Simulation summary

Co5CuAl4 (P4/mmm) by r2SCAN -> average DOS within approximately ±0.2 eV of the Fermi level 0.589 states/eV per atom, spin polarisation near the Fermi level -54.65 %, Voigt–Reuss–Hill shear modulus 68.95 GPa, isotropic Young's modulus in the Voigt–Reuss–Hill (VRH) scheme 179.8 GPa, single-crystal elastic constant C11 162.7 GPa, single-crystal elastic constant C12 146.8 GPa